Computed values

formula & symmetry & system & functional & remark & result \\
\hline
Aurivillius-phase SrBi2Ta2O9 & Cmc21 & Ce on Sr's site & HSE06 & a further charge may be stable; not checked against measurements & highest stable defect charge state 2 e; lowest stable charge state q 0.00 e \\
sphalerite zinc telluride & - & P$_\text{Te}$-Al$_\text{Zn}$ complex, charge 0, C3v symmetry, local vibrational mode: the 6th highest of 6 found about its light atoms, mostly of atoms other than the defect's P and Al, degenerate, in a phonon gap & r2SCAN & the defect has a further local mode, which wasn't calculated; further local modes may be missing & kinetic energy fraction of the mode localised on the largest contributor of the 3 Zn neighbours at 2.36 Å from the defect P 0.30; fraction of the mode's kinetic energy on a Zn atom 2.36 Å from the defect's P atom (2nd largest fraction among 3 such atoms) 0.16; normalized kinetic energy distribution (KED) weight of the Te atom contributing most to the mode out of 3 nearby 0.09; modal KE fraction (nearby Te, 2nd highest value of 3) 0.06; fractional contribution of a nearby tellurium atom to the kinetic energy of the mode (3rd highest of 3 such contributions) 0.06; 3rd largest fractional contribution to the mode kinetic energy among the 3 Zn neighbors 2.36 Å away from the P of the defect 0.06 \\
SrZrO$_3$ perovskite with 1 W on Zr sites and 1 strontium vacancy per 8 f.u. & - & lowest arrangement found, stress-free, space group P1, pseudocubic axes a ≤ b ≤ c, single domain at 0 K and fixed strain & LDA & not checked against measurements; the cell is polar, so this may be a frozen ferroelectric's response & ε$_r$ along a between E = −1 and +1 MV/cm 44.5; dielectric polarisation induced along a by a 1 MV cm⁻¹ field in the lower-permittivity sense 3.66 μC/cm²; energy storage density (ESD) at 1 MV/cm in the stiffer of the ±a directions 1.80 J/cm³; P(1 MV/cm) − P(0) along a in the softer sense 4.04 μC/cm²; energy stored per unit volume at 1 MV/cm along a, in the more easily polarised sense 2.07 J/cm³ \\
(101) face of alpha-cristobalite SiO$_2$ carrying 4.9 hydroxyls per square nanometre as single silanols & - & C atom (in C4H12NO3Si; bonded to 3 H and C; C-C 1.51 Å) of the adsorbed product of the step O-SiH2(NEt2)* + O3 → O-SiH2(NEtCHMe-OOOH)* (earlier: SiH2(NEt2)2 binds at O-H and loses NEt2 as HNEt2), coverage 0.61 per nm² & PBEsol ΔSCF on r²SCAN+rVV10 geometries & not checked against measurements; the product may have lower forms & ΔBE(C 1s) relative to the C bonded to 3 H and C in gaseous bis(diethylamino)silane 0.58 eV \\
amorphous In-Ga-Zn-O (In:Ga:Zn = 1:2:1) & - & O atom (bonded to 1 In and 2 Ga; 3.00 Å from the defect) at an O vacancy (charge 0; the missing O was bonded to 1 In and 2 Ga; nearest metals Ga at 1.5 Å, Ga at 1.6 Å, In at 2.3 Å, Zn at 2.9 Å and Zn at 2.9 Å) & HSE06 on r²SCAN geometries & such values missed their lab check; a learned potential made the glass & C_Q (e²qQ/h) of ¹⁷O 5.69 MHz \\
a single Nb adatom at an A step (with a square microfacet) of Pd(111) & - & - & RPBE & the same calculation in r2SCAN+rVV10 missed its lab check on metal adatoms; the adatom is metastable, as it's lower once it enters or rearranges the surface; the program warned about an electronic state; the slab's magnetism may be an artefact & E$_{ads}$ at the step foot (vs. free atom, negative = bound) -6.992 eV \\
amorphous In-Zn oxide (In:Zn = 5:1) & - & O atom (of a hydroxyl; neighbours In at 2.09 Å (which has 5 O), In at 2.16 Å (6 O); H at 0.978 Å; 0.98 Å from the defect) at an O vacancy holding two H (charge +2; as one H on metal and a hydroxyl; the missing O was bonded to 2 In and 1 Zn; nearest metals Zn at 1.8 Å, In at 2.2 Å, In at 2.5 Å, In at 3.4 Å and In at 3.4 Å) & HSE06 on r²SCAN geometries & such values missed their lab check; a learned potential made the glass & C_Q (e²qQ/h) of ¹⁷O -5.71 MHz; EFG asymmetry parameter η 0.85 \\
beta-silicon nitride & - & Si$_\text{N}$-B$_\text{Si}$ complex, charge +1, spin 1/2, on the N site with 3 Si at a mean 1.73 Å, about C1 symmetry, nucleus: Si with 4 N at 1.72 to 1.75 Å, 4.04 Å from the atom with the most spin & DD-PBE0 on HSE06 geometries & the isotropic part lacks core polarization & Fermi-contact hyperfine coupling a for silicon-29 -19.9 MHz; anisotropic ²⁹Si hyperfine constant b (A∥ = a + 2b) -2.09 MHz \\
rhodium (Rh) & Fm$\bar{3}$m & H-O interstitial pair, 108-site supercell, 2.20 Å apart, sharing no host neighbours, H beside 3 Rh, O beside 4 Rh & PBEsol on rescaled r²SCAN geometries & not checked against measurements & E$_{bind}$ (> 0 attractive, < 0 repulsive) -0.137 eV \\
substitutional carbon (C_O) with additional hydrogen near the a-HfO$_2$/a-InGa$_3$Zn$_2$O$_8$ heterointerface & - & 1.9 Å into the amorphous InGa3Zn2O8 from interface 1 & TASK & one site in one model; the glass itself may hold the carrier; the passivant doesn't stay bonded at the defect; includes a wider rearrangement of the stack; an unsure charge correction; its depth differs with its charge; the same calculation in HSE06 missed its lab check & (+7/+5) charge transition level above the VBM of amorphous InGa$_3$Zn$_2$O$_8$ 2.46 eV \\
H$_3$O⁺-promoted hydrolysis of the Si–N bond of the Si3N4 model cluster Si(OH)$_3$-NHSiH$_3$ in water & - & 6 further explicit waters, etchant at 1 mol/L, associative path & r²SCAN-D4/SMD//B3LYP-D4 & this method missed its lab check; the change with temperature is unreliable; ωB97M-V's Si-N barriers are far below those from measured etch rates & log₁₀(k$_{TST}$/s⁻¹) per bond (80 °C, [etchant] = 1 M) 6.0; log₁₀(k$_{TST}$/s⁻¹) per bond (160 °C, [etchant] = 1 M) 5.3 \\
reaction Ti(N(CH3)2)3(Cp)* + H* → Ti(N(CH3)2)2(Cp)* + HN(CH3)2* on N/Ti-terminated TiN(100) & - & - & harmonic transition-state theory on r²SCAN+rVV10//rev-vdW-DF2 & the same calculation in rev-vdW-DF2 missed its lab check on barriers & log10 k$_{fwd}$ (s⁻¹ per site, unit coverages) at 200 °C -6.3; log10 k$_{fwd}$ (s⁻¹ per site, unit coverages) at 300 °C -2.9; log10 k$_{fwd}$ (s⁻¹ per site, unit coverages) at 400 °C -0.5; log10 of the backward rate constant in site⁻¹ s⁻¹ at 300 °C and unit coverages -16.6 \\
solid Al2(C17H32N3)2(OMe)2(Me)2 (C17H32N3 has SMILES CCN(CC)C(=NC1CCCCC1)[N-]C1CCCCC1) & - & molecular crystal, space group C2/c, 2 formula units per primitive cell & rev-vdW-DF2 & this method missed its lab check on differences between like compounds; melting and decomposition are ignored; this method overstates metal-organics' vapor pressures, on average over tenfold; this functional's sublimation energies depend on the pseudopotentials & log₁₀[p$_{vap}$(25 °C)/Pa] -10.9; log₁₀[p$_{vap}$(200 °C)/Pa] 0.6; log₁₀[p$_{vap}$(250 °C)/Pa] 2.4; log₁₀[p$_{vap}$(300 °C)/Pa] 4.0; sublimation point at 1 Torr 514 K \\
amorphous In-Zn oxide (In:Zn = 1:5) & - & O atom (neighbours Zn at 1.94 Å (which has 4 O), Zn at 1.99 Å (4 O), Zn at 2.10 Å (5 O), In at 2.15 Å (6 O); 3.1 Å from the defect) at an O vacancy (charge +2; the missing O was bonded to 4 Zn; nearest metals Zn at 2.2 Å, Zn at 2.2 Å, Zn at 2.3 Å, Zn at 2.6 Å and In at 2.9 Å), 1 eV broadening, energy scale calibrated to ZnO's measured peak & r²SCAN with half a core hole & such values missed their lab check; a learned potential made the glass & oxygen K-edge XAS onset (0.25 Mb cross-section threshold) 531.58 eV; absorption-weighted mean photon energy ⟨E⟩ at the O K edge from 528 to 548 eV 538.71 eV; O K-edge XAS peak position (1st of 2 peaks) 536.1 eV; O K-edge photoabsorption peak location (no. 2 of 2) 539.4 eV \\
Si-terminated HfSi(210) slab with SiH$_3$OCH$_3$ adsorbed (bulk axes b < c < a) & - & - & rev-vdW-DF2 & this method missed its lab check on binding energies & harmonic-oscillator adsorption free energy at 10 Pa, 200 °C -0.35 eV; harmonic-oscillator adsorption free energy at 10 Pa, 300 °C -0.08 eV; harmonic-oscillator adsorption free energy at 10 Pa, 400 °C 0.19 eV \\
hafnium (Hf) & P6$_3$/mmc & K solute & PBEsol on r²SCAN geometries & the same calculation in r2SCAN missed its lab check on differences between solutes & equilibrium vacancy-mechanism diffusion activation energy Q, measured from its lowest-energy site 2.95 eV \\
decomposition of surface-bound HCOOH to surface-bound CHOH and O on Mo(110) with 1.7 coadsorbed C$_6$H$_6$ per nm² & - & 1.75 nm² cell & harmonic transition-state theory on rev-vdW-DF2 & this method missed its lab check on clean surfaces' barriers; the barrier may be too high, as the path starts above the reactants' lowest state; any barrier to entering the layer is left out & log₁₀ of the reaction probability per gas-surface collision at 300 °C, without blocking by the layer 0.0 \\
HCl adsorbed on Si-terminated IrSi(011) (axes b < a < c) precovered with 12.7 F per nm² & - & 1.57 nm² cell & r²SCAN+rVV10//rev-vdW-DF2 & the same calculation in rev-vdW-DF2 missed its lab check on clean surfaces; the surface itself rearranges; the layer rearranges into a lower form than its reference; the layer has a lower arrangement that the search missed; the search may have missed a lower arrangement of the layer; may include a further rebuilding of the surface; the layer is metastable & binding energy to the surface (negative if bound) -0.17 eV; shift in adsorption energy vs. the clean surface (positive if weaker) 0.22 eV \\
XeF$_2$ adsorbed on Ge(100)-(2×1) with one OH and one H per dimer, all OH on the same side of the row & - & coverage 0.78 per nm², intact & ωB97M-V//r²SCAN+rVV10 & not checked against measurements; at best metastable, as a reacted form is lower in r2SCAN+rVV10 & ΔE$_{ads}$ (negative means binding) -0.48 eV \\
amorphous In-Zn mixed oxide with a molar In-to-Zn ratio of 1:3 & - & O atom (bonded to 2 In and 2 Zn; 3.13 Å from the defect) (the lower in coupling of 2 such) at an O vacancy holding one H (charge +1; as H on metal; the missing O was bonded to 1 In and 3 Zn; nearest metals Zn at 1.8 Å, Zn at 2.0 Å, In at 2.4 Å, Zn at 2.5 Å and Zn at 3.0 Å) & r2SCAN & such values missed their lab check; a learned potential made the glass & C_Q (e²qQ/h) of ¹⁷O -3.66 MHz; EFG asymmetry parameter η 0.50 \\
the gas-phase ligand exchange Rh(hfac)(CO)2 + Si2H6 → RhH(CO)2 + CF3C(O)CHC(CF3)OSiH2SiH3 & - & hfac: hexafluoroacetylacetonate & PBE0-D3(BJ)//ωB97X-D3(BJ) & not checked against measurements & molar reaction enthalpy Δ$_r$H at T = 298 K 122.7 kJ/mol \\
amorphous In-Ga-Zn-O (In:Ga:Zn = 4:2:3) & - & Zn atom (bonded to 4 O; 3.40 Å from the defect) at an O vacancy holding two H (charge 0; as two H on metals; the missing O was bonded to 1 In, 1 Ga and 2 Zn; nearest metals Ga at 1.6 Å, Zn at 1.9 Å, In at 2.5 Å, Zn at 2.7 Å and Zn at 3.4 Å) & r2SCAN & such values missed their lab check; a learned potential made the glass & nuclear quadrupole coupling constant C_Q of ⁶⁷Zn 8.3 MHz; EFG asymmetry parameter η 0.28 \\
O interstitial near the amorphous Al$_2$O$_3$/amorphous In$_3$GaZn$_2$O$_8$ interface & - & 1.5 Å into the amorphous Al2O3 from interface 2, bonded to 2 O at charge +2, bonded to 2 Al + 1 Ga at charge -2, Fermi level at the VBM of amorphous In3GaZn2O8, against O2 molecules & r2SCAN & one site in one model; its depth differs with its charge; not checked against measurements & E$_{form}$(q = +1) 0.84 eV \\
h-BN & P63/mmc & B on N's site next to Be on B's site, at the measured lattice, charge 0, spin 1/2, about Cs symmetry, nucleus: Be with 3 N at 1.59 to 1.92 Å, part of the defect, 2.15 Å from the atom with the most spin & DD-PBE0 on HSE06 geometries & the sign means little, as η is near 1 & ⁹Be quadrupole coupling constant -1.91 MHz \\